Calculated properties

| Formula | Symmetry | System | Theory | Result |
|---|---|---|---|---|
| trigonal Sc$_3$NiGa$_2$Al$_3$ | P31m | Hg$_{\mathrm{Ga}}$ defect, sublattice concentration 1/6 | PBEsol | density of states N(E) averaged over approximately E$_F$ ± 0.4 eV 0.368 states/eV per atom |
| TiPd7Cu4 | P-3m1 | - | r2SCAN+SOC | density of states N(E) averaged over approximately E$_F$ ± 0.4 eV 0.589 states/eV per atom |
| orthorhombic Zr$_5$SnGe$_2$ | Fmmm | Ga$_{\mathrm{Sn}}$ defect, sublattice concentration 1/4 | r2SCAN | density of states N(E) averaged over approximately E$_F$ ± 0.4 eV 0.906 states/eV per atom |
| RhPt2Pd8 | C2/m | - | r2SCAN+SOC | density of states N(E) averaged over approximately E$_F$ ± 0.4 eV 1.567 states/eV per atom |
| Pd5Au2Al | I4/mmm | neutral Pd vacancy (next to 4 Al and 8 Pd), 32-atom cell | LAK | density of states N(E) averaged over approximately E$_F$ ± 0.4 eV 0.563 states/eV per atom |
| hexagonal Y$_4$GaN$_3$ | P6$_3$/mmc | N$_{\mathrm{i}}$ (q = 0) defect, 48-site supercell | r2SCAN+D3(BJ) | density of states N(E) averaged over approximately E$_F$ ± 0.4 eV 0.239 states/eV per atom |
| orthorhombic Ba$_2$CuO$_3$ | Immm | Co$_{\mathrm{Cu}}$ defect, sublattice concentration 1/5 | PBEsol | density of states N(E) averaged over approximately E$_F$ ± 0.4 eV 0.226 states/eV per atom; spin polarization near the Fermi level -48.60 %; cell spin magnetic moment 2.673 μ_B; largest on-site spin moment 1.438 μ_B |
| triclinic Hf$_2$W$_2$C$_3$ | P$\bar{1}$ | - | PBEsol | density of states N(E) averaged over approximately E$_F$ ± 0.4 eV 0.368 states/eV per atom |
| rhombohedral MnPt$_2$Al$_4$ | R$\bar{3}$m | Al$_{\mathrm{i}}$ (q = 0) defect, 28-site supercell | PBEsol+SOC | density of states N(E) averaged over approximately E$_F$ ± 0.4 eV 0.563 states/eV per atom; cell spin magnetic moment 6.99 μ_B; largest on-site spin moment 2.408 μ_B; largest orbital moment magnitude on any atom 0.043 μ_B |
| Pd8AuSn2 | Immm | neutral Pd-on-Sn antisite, 33-atom cell | r2SCAN+SOC | density of states N(E) averaged over approximately E$_F$ ± 0.4 eV 0.581 states/eV per atom |
| tetragonal Mg$_3$AgIn$_{12}$ | P4/mmm | V$_{\mathrm{In}}$ (q = 0) defect (site 1 of 5), 32-site supercell | PBEsol | density of states N(E) averaged over approximately E$_F$ ± 0.4 eV 0.439 states/eV per atom |
| rhombohedral La$_3$Ga$_6$Si$_5$Ge | R3 | - | BEEF-vdW | density of states N(E) averaged over approximately E$_F$ ± 0.4 eV 0.369 states/eV per atom |
| CaZn2 | P63/mmc | Al substituting for Zn (6-fold site), 1 in 24 | GAM | density of states N(E) averaged over approximately E$_F$ ± 0.4 eV 0.495 states/eV per atom |
| trigonal Mo$_3$VS$_5$Se$_3$ | P3m1 | Vac$_{\mathrm{Mo}}$ (q = 0) defect (site 3 of 3), 36-site supercell | r2SCAN+D3(BJ) | density of states N(E) averaged over approximately E$_F$ ± 0.4 eV 0.247 states/eV per atom; spin polarization near the Fermi level -12.42 %; cell spin magnetic moment 2.99 μ_B; largest on-site spin moment 0.991 μ_B |
| triclinic W$_2$Ru$_3$Pt | P1 | - | HSE06 | density of states N(E) averaged over approximately E$_F$ ± 0.4 eV 0.681 states/eV per atom |
| monoclinic Ta$_4$V$_2$Si$_5$ | C2/c | Sb$_{\mathrm{Si}}$ defect (next to 3 Si, 5 Ta and 2 V), sublattice concentration 1/20 | BEEF-vdW | density of states N(E) averaged over approximately E$_F$ ± 0.4 eV 0.574 states/eV per atom |